DFT results

Formula	Symmetry	System	Functional	Remark	Result
NbTaRuCo5	#25	at 7.5 GPa	PBEsol	-	electronic density of states near the Fermi level (within about 0.2 eV) 0.961 states/eV per atom
hexagonal hafnium diboride	-	+1.6% uniaxial strain along [0001], other dimensions held	PBEsol	-	electronic density of states near the Fermi level (within about 0.2 eV) 0.100 states/eV per atom; elastic strain energy 3.406 meV atom⁻¹; uniaxial stress σ (positive in tension) 7.189 GPa
GST124 (GeSb2Te4)	#166	+1.2% biaxial strain in the (0001) plane	PBEsol	doubtful	electronic density of states near the Fermi level (within about 0.2 eV) 0.356 states/eV per atom
potassium copper trichloride (KCuCl3)	#221	-	optB88-vdW	-	electronic density of states near the Fermi level (within about 0.2 eV) 0.335 states/eV per atom
LiPdIn2	Fm-3m	-	WC	-	electronic density of states near the Fermi level (within about 0.2 eV) 0.273 states/eV per atom; average Fermi velocity 10.42 10⁵ m/s
HfCrN2	#187	-	r²SCAN+rVV10	doubtful	electronic density of states near the Fermi level (within about 0.2 eV) 0.339 states/eV per atom
Pt2Ni2GeSi3	#6	-0.8% biaxial strain in the (001) plane	revPBE	-	electronic density of states near the Fermi level (within about 0.2 eV) 0.352 states/eV per atom
cubic Mn3Ga	Fm-3m	+0.5% biaxial strain in the (001) plane	PBE	not the ground state; doubtful	electronic density of states near the Fermi level (within about 0.2 eV) 1.060 states/eV per atom; DOS spin polarization near EF -28.60 %
Ga2AsBi	#115	-	LDA	-	electronic density of states near the Fermi level (within about 0.2 eV) 0.402 states/eV per atom; average Fermi velocity 10.36 10⁵ m/s
D022 tantalum trialuminide	-	-1% uniaxial strain along [001]	vdW-DF-C09	-	electronic density of states near the Fermi level (within about 0.2 eV) 0.152 states/eV per atom; average Fermi velocity 3.410 10⁵ m/s; elastic strain energy 1.335 meV atom⁻¹; uniaxial stress σ (positive in tension) -2.702 GPa
LaNi2Si3	P6/mmm	-	LAK	-	electronic density of states near the Fermi level (within about 0.2 eV) 0.460 states/eV per atom
Ti2TaAl3	Pmmm	-	revTPSS	-	electronic density of states near the Fermi level (within about 0.2 eV) 0.623 states/eV per atom
ZrTiSi2	#47	-	PBE	doubtful: the k-mesh, or the interpolation on it, may be too coarse	electronic density of states near the Fermi level (within about 0.2 eV) 0.502 states/eV per atom; average Fermi velocity 4.693 10⁵ m/s
HfWSiPd	#47	at 10 GPa	PBE	-	electronic density of states near the Fermi level (within about 0.2 eV) 0.529 states/eV per atom
FeNiO2	#123	-	r2SCAN	-	electronic density of states near the Fermi level (within about 0.2 eV) 0.617 states/eV per atom; average Fermi velocity 1.535 10⁵ m/s; DOS spin polarization near EF -100 %; max. atomic spin moment ms 3.780 μ_B
trinickel aluminide (Ni3Al)	#225	at 6 GPa	PBEsol	-	electronic density of states near the Fermi level (within about 0.2 eV) 0.679 states/eV per atom; average Fermi velocity 3.200 10⁵ m/s